Mo2AlNi (Cmmm) | PBEsol | magnetic moment: 0.04 μB per atom
MnAsSe4 (P-1) | HSE06 | magnetic moment: 0.40 μB per atom
VZr₂TiN₄ (vanadium zirconium titanium nitride) (Cmmm) | mTASK (remark: doubtful) | magnetic moment: 0.19 μB per atom
FeCo₂Sn₄ intermetallic (I4/mmm) | PBEsol | magnetic moment: 0.27 μB per atom
HfWCu₄ intermetallic (F4̄3m), keeping the HfWZn₄ lattice | LDA | magnetic moment: 0.00 μB per atom
ZrWFe2 (P4/mmm) | r2SCAN | magnetic moment: 0.57 μB per atom
LiSrCuCl5F (P1) | HSE06 | magnetic moment: 0.22 μB per atom
La₂YMoO₆ (lanthanum yttrium molybdenum oxide) (P1) | r2SCAN (remark: not the ground state) | magnetic moment: 0.30 μB per atom
CoPt₂Ni intermetallic (P2/m), (001)-plane biaxial strain: +2.4%, cell clamped out of plane | HSE12 | magnetic moment: 0.90 μB per atom
Hf3Co6Al2In (Immm) | mBEEF | magnetic moment: 0.25 μB per atom
RuNi8 (I4/mmm) | PBEsol+SOC | magnetic moment: 0.62 μB per atom
LaMn₂Si₂ (lanthanum manganese silicide) (I4/mmm) | mBEEF | magnetic moment: 1.52 μB per atom; vs expt.: saturation moment per atom 0.616 μB (ThCr2Si2 type, powder, 4.2 K, at 20 kOe, Faraday method)
Ca₂VO₄ (calcium vanadium oxide) (Fd3̄m) | r2SCAN | magnetic moment: 0.14 μB per atom
MnFe2Si (Fm-3m) | AM05 | magnetic moment: 0.75 μB per atom; vs expt.: saturation moment per atom 0.6 μB (L2_1, 5 K, bulk, prepared at 900 C)
WV3S8 (P-6m2), on the lattice of WMo3S8 | HISS | magnetic moment: 0.25 μB per atom
BaIrCl₆ (barium iridium chloride) (R3̄m) | PBEsol | magnetic moment: 0.10 μB per atom